{"formula": "Ba3InSe4Br", "sg": "I4/mcm", "xc": "r2SCAN and r2SCAN+rVV10", "ε(0)": 16.9}
{"formula": "Mg2SnGeN4", "sg": "Pmn21", "xc": "DFT-r2SCAN", "Frohlich constant for electrons": 0.493, "electron polaron binding energy [meV]": 43, "polaron effective mass m*p (electron) [mₑ]": 0.22, "αh": 1.75, "binding energy of the hole polaron [meV]": 155, "polaron mass for holes [mₑ]": 3.1}
{"formula": "RbIO2F2", "sg": "Pca21", "xc": "DFT-r2SCAN", "elastic constant C11 [GPa]": 34.7, "elastic constant C12 [GPa]": 17.5, "elastic constant C13 [GPa]": 9.5, "elastic constant C22 [GPa]": 31.2, "elastic constant C23 [GPa]": 21.3, "elastic constant C33 [GPa]": 34.4}
{"formula": "AgIn5Se8", "sg": "P-42m", "case": "hole transport", "xc": "HSE06+SOC", "maximum power factor per unit relaxation time (PF/τ) at 300 K [×10¹⁰ W/(m K² s)]": 29, "maximum power factor per unit relaxation time (PF/τ) at 600 K [×10¹⁰ W/(m K² s)]": 41, "maximum power factor per unit relaxation time (PF/τ) at 900 K [×10¹⁰ W/(m K² s)]": 46}
{"formula": "YF3", "sg": "Cmcm", "case": "holes", "xc": "HSE06+SOC", "Seebeck coefficient at 900 K and a carrier concentration of 1e+18 cm⁻³ [uV/K]": 912, "Seebeck coefficient at 900 K and a carrier concentration of 1e+19 cm⁻³ [uV/K]": 714, "Seebeck coefficient at 900 K and a carrier concentration of 1e+20 cm⁻³ [uV/K]": 516, "Seebeck coefficient at 900 K and a carrier concentration of 1e+21 cm⁻³ [uV/K]": 320}
{"formula": "SrScPO", "sg": "Pmc21", "xc": "DFT-r2SCAN", "position of the strongest Raman peak [cm^-1]": 289, "percentage of the total Raman spectral area in the strongest line": 27, "scattering efficiency of the strongest Raman line [×10⁻⁹ per cm per sr]": 400, "combined scattering efficiency of all Raman-active modes [×10⁻⁹ per cm per sr]": 1500, "average ion-clamped dielectric constant": 5.49}
{"formula": "CuAlSeS", "sg": "I212121", "xc": "DFT-r2SCAN", "Cu root mean square displacement (1D RMSD) at 0 K [angstrom]": 0.054, "Al root mean square displacement (1D RMSD) at 0 K [angstrom]": 0.051, "Se root mean square displacement (1D RMSD) at 0 K [angstrom]": 0.041, "S root mean square displacement (1D RMSD) at 0 K [angstrom]": 0.050}
{"formula": "Ag3SbS4", "sg": "Pmn21", "xc": "DFT-r2SCAN", "ε(0)": 10.5}
{"formula": "Cd2SnSiAs4", "sg": "I-4", "case": "at 600 K", "xc": "r2SCAN+rVV10", "κ_lat [W/(m K)]": 2.6, "κL (isotopically pure) [W/(m K)]": 2.6, "lattice thermal conductivity κL for 100 nm grains [W/(m K)]": 1.5, "lattice thermal diffusivity αL [mm²/s]": 1.7, "CV [MJ/(m³ K)]": 1.58, "anharmonic phonon line width in % of frequency (heat-capacity-weighted average)": 3.0}
{"formula": "Ba2PtH6", "sg": "Cmce", "case": "at 300 K", "xc": "DFT-r2SCAN", "phonon frequency below which 50% of the heat is carried [cm^-1]": 45, "phonon frequency below which 90% of the heat is carried [cm^-1]": 91}
{"formula": "InNbO4", "sg": "Pnc2", "xc": "DFT-r2SCAN", "remark": "signs depend on the cell's orientation", "r33 (ionic) [pm/V]": 5.82, "r42 (ionic) [pm/V]": 5.71, "r23 (ionic) [pm/V]": 2.59, "r13 (ionic) [pm/V]": 2.39, "r51 (ionic) [pm/V]": 1.76}
{"formula": "hexagonal SrNiO3", "sg": "P63/mmc", "xc": "r2SCAN+U", "percent a-axis strain at 1% volumetric strain": 0.37, "Δc/c0 in percent at a ΔV/V0 of 1%": 0.26}
{"formula": "La3Ga4Cl", "sg": "I4/mcm", "xc": "r2SCAN+SOC", "remark": "The undoped crystal's own electrons and holes change the coefficient by 10 μV/K or more up to 10²¹ per cm³ at 300 K, up to 10²¹ at 600 K and up to 10²¹ at 900 K, and the second set's often at heavier doping and lower temperature too. Those values, of which some even have their sign reversed, hang on the overlap, and on giving electrons and holes the same relaxation time. r2SCAN can close a real gap. HSE06 gives these bands no gap", "undoped Seebeck coefficient α at 300 K (scattering rate ∝ DOS) [uV/K]": 15, "undoped Seebeck coefficient α at 600 K (scattering rate ∝ DOS) [uV/K]": 21, "undoped Seebeck coefficient α at 900 K (scattering rate ∝ DOS) [uV/K]": 23}
{"formula": "MgZn2BeO4", "sg": "I-42m", "xc": "DFT-r2SCAN", "vibrational contribution to the free energy at 50 K [meV atom⁻¹]": 76, "vibrational contribution to the free energy at 100 K [meV atom⁻¹]": 75, "vibrational contribution to the free energy at 200 K [meV atom⁻¹]": 68, "vibrational contribution to the free energy at 298 K [meV atom⁻¹]": 54, "vibrational contribution to the free energy at 600 K [meV atom⁻¹]": -21, "vibrational contribution to the free energy at 1000 K [meV atom⁻¹]": -175}
{"formula": "CaLaO(BO3)", "sg": "Pnma", "xc": "DFT-r2SCAN", "Ca root mean square displacement (1D RMSD) at 298 K [angstrom]": 0.091, "La root mean square displacement (1D RMSD) at 298 K [angstrom]": 0.075, "B root mean square displacement (1D RMSD) at 298 K [angstrom]": 0.083, "O root mean square displacement (1D RMSD) at 298 K [angstrom]": 0.098}
{"formula": "CaAl9ZrO15(BO3)", "sg": "P63/m", "case": "at 300 K", "xc": "DFT-r2SCAN", "ω at 50% κph accumulation (100 nm grains) [cm^-1]": 114, "ω at 90% κph accumulation (100 nm grains) [cm^-1]": 391}
{"formula": "SrSnSiO5", "sg": "C2/c", "case": "at 600 K", "xc": "DFT-r2SCAN", "ω at 50% κph accumulation (100 nm grains) [cm^-1]": 107, "ω at 90% κph accumulation (100 nm grains) [cm^-1]": 453}
{"formula": "ZrGeTeSe3", "sg": "Cmc21", "xc": "r2SCAN+rVV10", "remark": "without LO-TO splitting", "highest optical phonon frequency at Γ [cm^-1]": 275}
{"formula": "Na5Sm4Si4O16F", "sg": "I-4", "xc": "DFT-r2SCAN", "remark": "signs depend on the cell's orientation", "SHG tensor component d31 [pm/V]": -0.21, "SHG tensor component d14 [pm/V]": -0.01}
{"formula": "BaSc2S4", "sg": "Pnma", "case": "at 600 K", "xc": "DFT-r2SCAN", "a-axis lattice thermal conductivity [W/(m K)]": 1.4, "lattice thermal conductivity along the b axis [W/(m K)]": 2.7, "κL along c [W/(m K)]": 1.3}
{"formula": "Ca4YO(BO3)3", "sg": "Cm", "case": "electrons", "xc": "HSE06+SOC", "Seebeck coefficient at 300 K and a carrier concentration of 1e+18 cm⁻³ [uV/K]": -430, "Seebeck coefficient at 300 K and a carrier concentration of 1e+19 cm⁻³ [uV/K]": -238, "Seebeck coefficient at 300 K and a carrier concentration of 1e+20 cm⁻³ [uV/K]": -84, "Seebeck coefficient at 300 K and a carrier concentration of 1e+21 cm⁻³ [uV/K]": -29}
{"formula": "Ba3In2O5Se", "sg": "P4/mmm", "case": "holes", "xc": "r2SCAN+SOC", "remark": "The undoped crystal's own electrons and holes change the coefficient by 10 μV/K or more up to 10¹⁹ per cm³ at 900 K, and the second set's often at heavier doping and lower temperature too. Those values hang on the gap, and on giving electrons and holes the same relaxation time. r2SCAN usually makes a gap too narrow. HSE06 gives these bands a gap of 1.31 eV", "Seebeck coefficient at 300 K and a carrier concentration of 1e+18 cm⁻³ [uV/K]": 533, "Seebeck coefficient at 300 K and a carrier concentration of 1e+19 cm⁻³ [uV/K]": 336, "Seebeck coefficient at 300 K and a carrier concentration of 1e+20 cm⁻³ [uV/K]": 147, "Seebeck coefficient at 300 K and a carrier concentration of 1e+21 cm⁻³ [uV/K]": 57}
{"formula": "ordered Mg0.5Zn0.5Te", "sg": "Pna21", "xc": "r2SCAN+rVV10", "maximum phonon wavenumber [cm^-1]": 278, "highest zone-centre LO frequency [cm^-1]": 278, "average phonon wavenumber [cm^-1]": 143, "Debye temperature from the first moment of the phonon density of states [K]": 275, "maximum phonon gap [cm^-1]": 54, "vibrational energy at 0 K [meV atom⁻¹]": 26.7}
{"formula": "Li4Al3Si3O12Cl", "sg": "P-43n", "xc": "DFT-r2SCAN", "cV(298 K) [J/g·K]": 0.893}